First-principles data

Calculations on pyridine adsorbed on bare GaN(10-10) (coverage 1.01 × 10¹⁴ cm⁻², molecular state) with r2SCAN+rVV10 yield a closest bonding distance of adsorbate N to surface Ga of 2.07 Å and a largest change in C–N bond distance upon adsorption of 0.010 Å.
With r2SCAN+rVV10, we obtain for atomic N adsorbed on fluorinated β-Ga2O3(010), with 2.9 terminal F and 8.7 bridging F per nm² (θ = 0.73 nm⁻²) (remark: the surface is metastable, as it has a lower form; a bond of the surface opens) a closest bonding distance of adsorbate N to surface Ga of 1.90 Å and a closest bonding distance of adsorbate N to surface O of 1.35 Å.